Calculated properties

aqueous reaction of HF with Si(NH2)3–NHSiF3 (a molecular model of silicon nitride) to cleave the Si–N linkage, explicit solvation by 3 further H2O, 1 mol dm⁻³ etchant, by an associative mechanism by r²SCAN-D4/SMD//B3LYP-D4 (remark: this method missed its lab check; probably overstates the barrier, as another protonated group would leave first; ωB97M-V's Si-N barriers are far below those from measured etch rates) → Δ‡G at 25 °C (greatest increase from the reactants or any preceding local minimum) 81.1 kJ/mol, log10 k (Eyring, per bond, k in s⁻¹, 25 °C, 1 M etchant) -1.4
diamond cubic Si, silicon vacancy complexed with interstitial oxygen, global-minimum configuration found for each charge state by DFT-HSE06 (remark: a charge isn't stable at this strain) → change in defect formation energy at -1.5% volumetric strain under hydrostatic deformation, charge state +1, Fermi level at the VBM -48 meV, formation energy shift for q = +1 at EF = EV under -2% in-plane biaxial strain on (001), energetically preferred orientation -254 meV, formation energy shift for q = +1 at EF = EV under +2% in-plane biaxial strain on (001), energetically preferred orientation 84 meV, formation enthalpy change of the defect in charge state +1 with uniaxial loading along [110] to -1% strain, preferred orientation, Fermi energy at the valence-band edge -54 meV
non-crystalline InGaZnO4 formed by cooling at 270 kelvin per picosecond, O atom (bonded to 1 In, 1 Ga and 1 Zn at 1.84 to 2.09 Å), defect-free quenched configuration #1 by LAK on r²SCAN geometries (remark: such values missed their lab check; a learned potential made the glass) → oxygen-17 quadrupolar coupling C_Q -5.37 MHz
Ge (Fd-3m, cubic), compressive loading in the [111] direction, uniaxial stress state by DFT-PBEsol (remark: not checked against measurements) → ideal strength in compression (first peak of true stress vs. strain) 17.0 GPa, engineering compression strain ε_peak corresponding to the peak stress 15 %